compound  symmetry  case  method  remark  result
Ga2Ge4Ir4Sr  -  (001)-oriented slab, thickness ≈ 9 Å, indices referred to the ordered cell  r2SCAN  -  density of states within about 0.2 eV of the Fermi energy 0.372 states/eV per atom
(110)-oriented FeGaMn2 surface  Fm-3m, cubic  d_slab = 6.1 Å  HSE12  -  density of states within about 0.2 eV of the Fermi energy 0.203 states/eV per atom; spin polarization around the Fermi energy 25.65 %; maximum site-projected spin moment 4.055 Bohr magnetons
(010)-oriented ordered NiGe0.5Si0.5 surface  Pmc2_1, orthorhombic  d_slab = 16.9 Å  r2SCAN  -  density of states within about 0.2 eV of the Fermi energy 0.407 states/eV per atom
CaPt3Si  I4mm  (100) surface, 8.0 Å film  r²SCAN+SOC  doubtful  density of states within about 0.2 eV of the Fermi energy 0.368 states/eV per atom